Calculations on CaPt [P63/mmc] with DFT (PBE) yield a density ρ of 7.91 g/cm^3, a formation energy with respect to competing phases of -3 meV/atom, an atomisation energy per atom of 4.61 eV per atom and a density of states at the Fermi level of 0.33 per eV per atom.

Calculations on CoFe3O6 [Cm] with DFT (r2SCAN) yield a density ρ of 4.98 g/cm^3, a formation energy with respect to competing phases of 62 meV/atom and an atomisation energy per atom of 5.11 eV per atom.

With r2SCAN+rVV10, we obtain for CsCu2VS4 [Ama2] a density ρ of 3.91 g/cm^3, a formation energy with respect to competing phases of -31 meV/atom and an atomisation energy per atom of 4.29 eV per atom.

With r2SCAN+rVV10, we obtain for Ba6Hf5S16 [I4/mmm] a density ρ of 5.42 g/cm^3, a formation energy with respect to competing phases of 16 meV/atom and an atomisation energy per atom of 5.73 eV per atom.

With r2SCAN+U, we obtain for ZnCo7O8 [P3m1] a density ρ of 5.26 g/cm^3 and a formation energy with respect to competing phases of 6 meV/atom.

Calculations on SrSiOS2 [P21/c] with DFT (r2SCAN) yield a density ρ of 2.72 g/cm^3, a formation energy with respect to competing phases of 31 meV/atom and an atomisation energy per atom of 5.19 eV per atom.

With DFT (r2SCAN), we obtain for K3TaSe4 [I-43m] (no spin) a density ρ of 3.92 g/cm^3 and an atomisation energy per atom of 3.90 eV per atom.

With DFT (PBE), we obtain for EuTa2O6 [P4/mmm] a density ρ of 8.06 g/cm^3, a formation energy with respect to competing phases of -24 meV/atom, an atomisation energy per atom of 7.10 eV per atom and a density of states at the Fermi level of 0.41 per eV per atom.

With DFT (r2SCAN), we obtain for ZnBe4O5 [P21] a density ρ of 3.93 g/cm^3, a formation energy with respect to competing phases of 36 meV/atom and an atomisation energy per atom of 5.76 eV per atom.

Calculations on NaFe(PO4)F [C2/c] with r2SCAN+U yield a density ρ of 3.53 g/cm^3.

With r2SCAN+U, we obtain for ordered TiI1.5Cl1.5 [P-62m] a density ρ of 3.33 g/cm^3 and a formation energy with respect to competing phases of 27 meV/atom.

With DFT (r2SCAN), we obtain for iron(III) antimonate [P-421m] a density ρ of 6.06 g/cm^3, a formation energy with respect to competing phases of -78 meV/atom and an atomisation energy per atom of 4.70 eV per atom. Experiment gives FeSbO4 (rutile, P42/mnm) a density of 6 g/cm³ (powder).